Calculated properties

gaseous Sn(MeCp)2⁺, doublet, rearranged, cation of: bis(methylcyclopentadienyl)tin by ωB97X-D3(BJ) -> Hirshfeld charge on the Sn atom 0.49 e, Hirshfeld spin population on the Sn atom 0.03
bare (001)-oriented monoclinic ZrO2 surface, ordered monolayer of the carboxylic acid C9H18O2 (R-COOH → RCOO* + H*, R = octyl, H* on a surface anion), 2.48 molecules per square nanometre, with 2 in the computational cell by r2SCAN+rVV10 on rev-vdW-DF2 geometries (remark: this kind of calculation missed its lab check; such changes were mostly too negative; the surface may rebuild to a lower form; includes a rearrangement of the surface) -> change in work function on coating (the step in the vacuum level, with no band bending) -1.42 eV
TaSi2 [P6222, #180], H diffusing interstitially, highest-energy TS for 3D migration, H coordination: 3 Si + 1 Ta by DFT-r2SCAN -> Bader charge of H -0.71 e, Bader volume of H 4.2 Å³
amorphous In-Ga-O with In:Ga = 1:5, O atom (neighbours Ga at 1.85 Å (which has 4 O), Ga at 1.97 Å (5 O), In at 2.07 Å (4 O)), melt-quench model no. 7, without defects, 1 eV smearing, energy calibration from the experimental ZnO peak position by r2SCAN with half a core hole (remark: not checked against measurements; a learned potential made the glass) -> peak cross-section of the O K-edge absorption (1st of 2 peaks) 1.16 Mb, peak cross-section of the O K-edge absorption (2nd of 2 peaks) 0.97 Mb
amorphous In-Zn-O with In:Zn = 5:1, O atom (bonded to 4 In; 3.39 Å from the defect) at interstitial H (charge -1; as H on metal; nearest metals In at 1.8 Å, In at 1.9 Å, Zn at 2.2 Å, Zn at 3.5 Å and In at 3.5 Å) by HSE06 on r2SCAN geometries (remark: such values missed their lab check; a learned potential made the glass; usually not the lowest form at this charge; the sign means little, as η is near 1) -> quadrupole coupling C_Q of ¹⁷O 2.34 MHz
anatase TiO2 [I41/amd, #141], Co(Ti), total spin moment of 3 μB in the 0 charge state and 4 μB in the -1 charge state, with a metastable structure in the 0 charge state by DFT-HSE06 (remark: the same atoms are lower as another defect; a lower electronic state was found; such energies were too low in their lab check) -> vertical emission energy if radiative (electron capture at charge 0) 1.66 eV
amorphous In-Ga-O with In:Ga = 1:2, 108 O atoms, defect-free, melt-quenched sample 4 by DFT-r2SCAN (remark: not checked against measurements; a learned potential made the glass) -> mean initial-state O 1s binding-energy shift (of the 29 bonded to 3 Ga, relative to the mean of all) 0.16 eV, mean initial-state O 1s binding-energy shift (of the 15 bonded to 2 In and 1 Ga, relative to the mean of all) -0.12 eV, mean initial-state O 1s binding-energy shift (of the 14 bonded to 2 In and 2 Ga, relative to the mean of all) 0.12 eV, mean initial-state O 1s binding-energy shift (of the 7 bonded to 3 In and 1 Ga, relative to the mean of all) 0.13 eV, mean initial-state O 1s binding-energy shift (of the 33 bonded to 1 In and 2 Ga, relative to the mean of all) -0.07 eV, mean initial-state O 1s binding-energy shift (of the 4 bonded to 1 In and 3 Ga, relative to the mean of all) -0.12 eV
a-SiO_x with x = 1.5 (simulation cell: Si44O66), reaction Si-O + NH3 → Si-NH2 + H-O of one molecule with one Si-O bond, one typical bond, r = 1.63 Å, θ(Si–O–Si) = 156°, nearest neighbors of attacked Si: 4 O, of leaving O: 2 Si by PBE0-D3(BJ) on r2SCAN+rVV10 geometries (remark: not checked against measurements; the glass is a bond-switching model) -> energy of the molecule beside the bond before it reacts (relative to the free gas and the empty glass) -0.35 eV
MgZnO2 [Pmc21, #26], Al(Mg), ordered alloy, chemical potentials referenced to the elemental phases by rev-vdW-DF2 with HSE06 band edges (remark: not checked against measurements) -> formation energy with Fermi level in mid gap -2.00 eV, most stable charge with Fermi level in mid gap 1 e
non-crystalline In–Ga–Zn oxide with [In]:[Ga]:[Zn] = 10:1:1, In atom (neighbours O at 2.12, 2.17, 2.18, 2.21 and 2.39 Å; H at 1.82 Å; nearest metal Ga at 3.15 Å; 1.82 Å from the defect) at an O vacancy with one H 2.6 Å away (charge -1; as H on metal; the missing O was bonded to 3 In; the metals nearest to the vacant site are In at 1.9 Å, In at 2.2 Å, In at 2.3 Å, In at 2.9 Å and Zn at 3.2 Å) by HSE06 ΔSCF on r2SCAN geometries (remark: not checked against measurements; a learned potential made the glass; it may ionize in a larger cell; metals trap two of the electrons, and in HSE06 such forms are almost never as stable as charge +1; without the cell's charged background, about 0.2 eV higher per unit of positive charge) -> core-level In 3d binding-energy shift (relative to its element's mean in the defect-free film) -0.39 eV
β-Ga2O3 [C2/m], N on O's site next to a vacancy of O, on the O site with 4 Ga neighbours at a mean 2.01 Å and the O site with 3 Ga neighbours at a mean 1.87 Å, net spin 1 μB at charge 0 and 0 μB at charge -1, in a metastable form at charge 0 by HISS (remark: one charge is never the lowest (negative U); the host also self-traps holes; such values missed their lab check) -> emission width at 0 K (hole capture at charge -1) 0.53 eV
α-Al2O3 [R-3c], Ca on Al's site next to a vacancy of Al, charge -3, spin 1/2, about C1 symmetry, nucleus: Al with 6 O at 1.82 to 1.97 Å, 3.86 Å from the atom with the most spin by r2SCAN on HSE06 geometries (remark: the isotropic part lacks core polarization) -> isotropic ²⁷Al hyperfine coupling a 14.7 MHz, axial ²⁷Al hyperfine coupling b (A∥ = a + 2b) 3.89 MHz